At the MACE-MPA-0 (machine-learned potential) level, AuIn in Pnma shows a volume of 22.2 Å³ per atom.